formula	case	method	remark	result
bare zinc-blende ZnS(110)	C atom (bonded to H and 2 C) of intact adsorbed acetylacetone (enol), coverage 0.82 per nm²	HSE06 ΔSCF on r2SCAN+rVV10 geometries	its lab check passed, but had no case like this; less sure, as electrons probably drifted into a level that the hole pulls down	binding energy E_b of the carbon 1s level with respect to the vacuum level of the surface without adsorbates (calibrated to one measured line) 290.66 eV
pristine Cu(100)	C atom (in C5O5W; bonded to O and W, and to Cu of the surface; one of 4 alike) of reacted W(CO)6 (split into C5O5W (on Cu) and CO (on Cu)), coverage 0.99 per nm²	r2SCAN ΔSCF on r2SCAN+rVV10 geometries	its lab check passed, but had no case like this; other products may be lower	C 1s binding energy (referenced to the Fermi level, calibrated to one measured line) 285.98 eV
clean amorphous HfO2	C atom (in C2H5S; bonded to 3 H and C) of reacted EtSH (split into C2H5S (on Hf) and H (on O)), coverage 0.84 per nm²	HSE06 ΔSCF on r2SCAN+rVV10 geometries	its lab check passed, but had no case like this; one small patch, and a learned potential made the glass; other products may be lower	binding energy E_b of the carbon 1s level with respect to the vacuum level of the surface without adsorbates (calibrated to one measured line) 289.74 eV
pristine Pd(111)	C atom (in C2H5Al; bonded to 3 H and C) of reacted AlEt3 (split into C2H5Al (on Pd) and 2 × C2H5 (on Pd)), coverage 0.95 per nm²	RPBE ΔSCF on r2SCAN+rVV10 geometries	its lab check passed, but had no case like this; other products may be lower; a charge-transfer final state, so the main line may lie higher	C 1s binding energy (referenced to the Fermi level, calibrated to one measured line) 284.59 eV
silylated SiO2 (α-cristobalite, (101) face) with 2.4 –OSi(CH₃)₃ and 2.4 residual OH per nm²	C atom (in a molecule with no bond to the surface; bonded to 3 H and O; C-O 1.39 Å; one of 3 alike) of intact adsorbed Hf(OMe)4, coverage 0.61 per nm²	PBEsol ΔSCF on r2SCAN+rVV10 geometries	its lab check passed, but had no case like this; one of several forms of this termination	binding energy E_b of the carbon 1s level with respect to the vacuum level of the surface without adsorbates (calibrated to one measured line) 291.45 eV
hydroxylated α-Al2O3(1-102) (4.1 terminal OH/nm², 4.1 bridging OH/nm²)	C atom (in C5H7O2; bonded to O and 2 C; one of 2 alike) of reacted acetylacetone (enol) (split into C5H7O2 (on Al) and H (on O)), coverage 0.82 per nm²	HSE06 ΔSCF on r2SCAN+rVV10 geometries	other products may be lower	binding energy E_b of the carbon 1s level with respect to the vacuum level of the surface without adsorbates (calibrated to one measured line) 292.57 eV
clean Si(100)-p(2×2) surface with asymmetric dimers	C atom (bonded to 2 H, N and C; one of 6 alike) of intact adsorbed Ta(NtBu)(NEt2)3, coverage 0.42 per nm²	PBEsol ΔSCF on r2SCAN+rVV10 geometries	its lab check passed, but had no case like this; at best metastable, as a reacted form is lower	binding energy E_b of the carbon 1s level with respect to the vacuum level of the surface without adsorbates (calibrated to one measured line) 290.49 eV
Pt(111) slab with a p(2×2) array of O adatoms in threefold fcc positions (¼ monolayer)	C atom (in C9H15Pt; bonded to 3 C and Pt) of the adsorbed product of the step Pt(MeCp)Me3 → C9H15Pt* + H* (Pt(MeCp)Me3 dissociates at a C-H bond of the ring's methyl), coverage 0.94 per nm²	PBEsol ΔSCF on r2SCAN+rVV10 geometries	its lab check passed, but had no case like this; the program warned about the relaxation's electronic state; the product may have lower forms	C 1s binding energy (referenced to the Fermi level, calibrated to one measured line) 284.56 eV
clean (110) surface of InP	C atom (bonded to 3 H and Si; one of 2 alike) of intact adsorbed SiMe2(NMe2)2, coverage 0.68 per nm²	r2SCAN ΔSCF on r2SCAN+rVV10 geometries	its lab check passed, but had no case like this	binding energy E_b of the carbon 1s level with respect to the vacuum level of the surface without adsorbates (calibrated to one measured line) 289.47 eV
pristine Rh(111)	C atom (in C2H5; bonded to 2 H and C, and to Rh of the surface; one of 2 alike) of the adsorbed product of the step ZnEt* → Zn* + Et* (earlier: ZnEt2 dissociates at its bond to Et), coverage 1.01 per nm²	PBEsol ΔSCF on r2SCAN+rVV10 geometries	its lab check passed, but had no case like this; the product may have lower forms	C 1s binding energy (referenced to the Fermi level, calibrated to one measured line) 283.12 eV
CoSi2(111) (bare, Si-Co-Si termination)	C atom (bonded to 3 H and N; one of 2 alike) of intact adsorbed SiH3(NMe2), coverage 0.91 per nm²	PBEsol ΔSCF on r2SCAN+rVV10 geometries	its lab check passed, but had no case like this; at best metastable, as a reacted form is lower	C 1s binding energy (referenced to the Fermi level, calibrated to one measured line) 285.74 eV
bare β-Si3N4(0001)	C atom (bonded to 2 H and 2 C; C-C 1.49 to 1.53 Å) of intact adsorbed Ru(EtCp)2, coverage 0.67 per nm²	PBEsol ΔSCF on r2SCAN+rVV10 geometries	its lab check passed, but had no case like this; the surface is metastable, as it has a lower form; partly dissociated, with a bond stretched by over 18%	binding energy E_b of the carbon 1s level with respect to the vacuum level of the surface without adsorbates (calibrated to one measured line) 290.76 eV
(110) surface of molybdenum with a 2×1 superstructure of oxygen in threefold hollows at half-monolayer coverage	C atom (in C13H17HfO; bonded to H, 2 C and Hf; one of 8 alike) of reacted Hf(MeCp)2Me(OMe) (split into C13H17HfO (on Mo and O) and CH3 (on Mo)), coverage 0.55 per nm²	PBEsol ΔSCF on r2SCAN+rVV10 geometries	its lab check passed, but had no case like this; other products may be lower	C 1s binding energy (referenced to the Fermi level, calibrated to one measured line) 284.57 eV
4H-SiC (11-20), clean	surface C atom (bonded to 3 Si, and to C of the adsorbate; level with the adsorbate-free surface's top heavy atom) beside reacted acetylacetone (enol) (split into C5H7O2 (on C and Si) and H (on C)), coverage 0.93 per nm²	PBEsol ΔSCF on r2SCAN+rVV10 geometries	other products may be lower	binding energy E_b of the carbon 1s level with respect to the vacuum level of the surface without adsorbates (calibrated to one measured line) 288.70 eV; E_B(C 1s) − E_B(substrate C 1s) 0.60 eV
pristine Al(111)	C atom (in C6H14N; bonded to 3 H and C; one of 4 alike) of the adsorbed product of the step SiH3(NiPr2) → SiH3* + NiPr2*, coverage 0.91 per nm²	r2SCAN ΔSCF on r2SCAN+rVV10 geometries	its lab check passed, but had no case like this; the product may have lower forms	C 1s binding energy (referenced to the Fermi level, calibrated to one measured line) 284.61 eV
La2O3(0001) (hexagonal phase, clean surface)	C atom (bonded to 3 H and Si; one of 2 alike) of intact adsorbed SiMe2(NMe2)2, coverage 0.83 per nm²	r2SCAN ΔSCF on r2SCAN+rVV10 geometries	its lab check passed, but had no case like this; a little less sure, as it converged slowly	binding energy E_b of the carbon 1s level with respect to the vacuum level of the surface without adsorbates (calibrated to one measured line) 288.17 eV
amorphous Si2N2O terminated with 1.7 NH2, 3.4 OH and 3.4 NH per nm²	C atom (bonded to 2 H and 2 C; one of 2 alike) of intact adsorbed butanal, coverage 0.85 per nm²	HSE06 ΔSCF on r2SCAN+rVV10 geometries	its lab check passed, but had no case like this; one small patch, and a learned potential made the glass; the surface is metastable, as it has a lower form	binding energy E_b of the carbon 1s level with respect to the vacuum level of the surface without adsorbates (calibrated to one measured line) 290.11 eV
Ru(0001) with one hcp-bound O atom per four top-layer Ru atoms (2×2 periodicity)	C atom (bonded to 3 H and C; C-C 1.52 Å) of intact adsorbed ZnEt2, coverage 0.57 per nm²	PBEsol ΔSCF on r2SCAN+rVV10 geometries	its lab check passed, but had no case like this; at best metastable, as a reacted form is lower	C 1s binding energy (referenced to the Fermi level, calibrated to one measured line) 283.85 eV
clean (110) surface of In0.5Ga0.5As	C atom (bonded to 3 H and C; one of 2 alike) of intact adsorbed iPrOH, coverage 0.69 per nm²	PBEsol ΔSCF on r2SCAN+rVV10 geometries	its lab check passed, but had no case like this; the alloy is an ordered stand-in	binding energy E_b of the carbon 1s level with respect to the vacuum level of the surface without adsorbates (calibrated to one measured line) 290.11 eV
clean NiSi(010) slab (Miller indices referred to the Pnma cell with b shortest)	C atom (bonded to O and Ni) of intact adsorbed Ni(CO)4, coverage 0.89 per nm²	r2SCAN ΔSCF on r2SCAN+rVV10 geometries	its lab check passed, but had no case like this; the thin slab distorts; the surface is metastable, as it has a lower form; partly dissociated, with a bond stretched by over 18%; at best metastable, as a reacted form is lower	C 1s binding energy (referenced to the Fermi level, calibrated to one measured line) 286.40 eV
clean Ge(100)-p(2×2) surface with asymmetric dimers	C atom (bonded to 2 O and C) of intact adsorbed EtCOOH, coverage 0.78 per nm²	r2SCAN ΔSCF on r2SCAN+rVV10 geometries	less sure, as electrons probably drifted into a level that the hole pulls down	binding energy E_b of the carbon 1s level with respect to the vacuum level of the surface without adsorbates (calibrated to one measured line) 293.20 eV
hydroxylated SnO2(110) surface of rutile carrying 4.7 terminal plus 4.7 bridging OH per nm²	C atom (in C2H5Zn; bonded to 2 H, C and Zn) of the adsorbed product of the step O-H* + ZnEt2 → O-ZnEt* + C2H6, coverage 0.78 per nm²	HSE06 ΔSCF on r2SCAN+rVV10 geometries	its lab check passed, but had no case like this; the product may have lower forms	binding energy E_b of the carbon 1s level with respect to the vacuum level of the surface without adsorbates (calibrated to one measured line) 288.77 eV
bare InAs(110)	C atom (in C2H6N; bonded to 3 H and N; one of 2 alike) of the adsorbed product of the step SiMe3(NMe2) → SiMe3* + NMe2*, coverage 0.64 per nm²	HSE06 ΔSCF on r2SCAN+rVV10 geometries	its lab check passed, but had no case like this; the product may have lower forms	binding energy E_b of the carbon 1s level with respect to the vacuum level of the surface without adsorbates (calibrated to one measured line) 289.45 eV
Ir(111), with a quarter layer of O in fcc hollows (2×2)	C atom (in CO; bonded to O, and to Ir of the surface) of reacted Cr(CO)6 (split into C4CrO4 (on Ir), CO2 (with O from the slab, with no bond to the surface) and CO (on Ir)), coverage 0.98 per nm²	RPBE ΔSCF on r2SCAN+rVV10 geometries	its lab check passed, but had no case like this; other products may be lower	C 1s binding energy (referenced to the Fermi level, calibrated to one measured line) 285.94 eV
clean cubic TaN(100) in a distorted geometry	C atom (bonded to 3 H and In) of intact adsorbed InMe3, coverage 0.65 per nm²	r2SCAN ΔSCF on r2SCAN+rVV10 geometries	its lab check passed, but had no case like this; the thin slab distorts; the surface is metastable, as it has a lower form; the slab is probably too thin, so it may be 0.4 eV off; at best metastable, as a reacted form is lower	C 1s binding energy (referenced to the Fermi level, calibrated to one measured line) 284.47 eV
Si0.5Ge0.5(100)-(2×1):Cl with one Cl per dimer atom	C atom (in C5H5Mg; bonded to H, 2 C and Mg; one of 5 alike) of reacted MgCp2 (turned into C10H10ClMg (with Cl from the slab, on Cl and Si)), coverage 0.82 per nm²	PBEsol ΔSCF on r2SCAN+rVV10 geometries	its lab check passed, but had no case like this; one random arrangement of the alloy; other products may be lower	binding energy E_b of the carbon 1s level with respect to the vacuum level of the surface without adsorbates (calibrated to one measured line) 289.42 eV
surface-hydroxylated anatase TiO2(001) (4.7 OH_t/nm²)	C atom (in C6H16N, which has no bond to the surface; bonded to 2 H, N and C; one of 3 alike) of reacted NEt3 (turned into C6H16N (with H from the slab, with no bond to the surface)), coverage 0.78 per nm²	r2SCAN ΔSCF on r2SCAN+rVV10 geometries	the real surface's full reconstruction is left out; other products may be lower	binding energy E_b of the carbon 1s level with respect to the vacuum level of the surface without adsorbates (calibrated to one measured line) 292.28 eV
AlN(0001) with 0.75 F per top-layer Al atom	C atom (in C2H5; bonded to 2 H and C, and to Al of the surface) of reacted ZnEt2 (split into C2H5Zn (on F) and C2H5 (on Al)), coverage 1.00 per nm²	HSE06 ΔSCF on r2SCAN+rVV10 geometries	its lab check passed, but had no case like this; the slab has an unscreened polarization field; the slab's own field lowers the top's lines by roughly 0.55 eV against the substrate's; other products may be lower	binding energy E_b of the carbon 1s level with respect to the vacuum level of the surface without adsorbates (calibrated to one measured line) 289.00 eV
bare Co(0001)	C atom (bonded to H and 2 C, and to Co of the surface; C-C 1.43 to 1.44 Å, C-surface Co 2.02 Å; one of 2 alike) of intact adsorbed PhSH, coverage 1.19 per nm²	RPBE ΔSCF on r2SCAN+rVV10 geometries	its lab check passed, but had no case like this; at best metastable, as a reacted form is lower	C 1s binding energy (referenced to the Fermi level, calibrated to one measured line) 284.37 eV
hydroxylated m-ZrO2(-111) slab with 4.5 bridge-bonded OH per nm² of surface	C atom (bonded to 2 H, C and I) of intact adsorbed EtI, coverage 0.75 per nm²	HSE06 ΔSCF on r2SCAN+rVV10 geometries	its lab check passed, but had no case like this	binding energy E_b of the carbon 1s level with respect to the vacuum level of the surface without adsorbates (calibrated to one measured line) 290.76 eV
uncovered (111) face of In2O3 in its bixbyite form	C atom (bonded to H, N and C; one of 2 alike) of intact adsorbed pyridine, coverage 0.56 per nm²	HSE06 ΔSCF on r2SCAN+rVV10 geometries	less sure, as electrons probably drifted into a level that the hole pulls down	binding energy E_b of the carbon 1s level with respect to the vacuum level of the surface without adsorbates (calibrated to one measured line) 291.53 eV
clean (001) face of TiSi2 in the C54 structure	C atom (bonded to 3 H and B) of intact adsorbed BMe3, coverage 0.64 per nm²	PBEsol ΔSCF on r2SCAN+rVV10 geometries	its lab check passed, but had no case like this; the thin slab distorts; the surface is metastable, as it has a lower form; a bond of the surface opens	C 1s binding energy (referenced to the Fermi level, calibrated to one measured line) 284.08 eV